DFT results

Al$_{4}$N$_{3}$P in P$\bar{6}$m2 | GW (G0W0@PBE) | calculated E$_{gap}$ 2.08 eV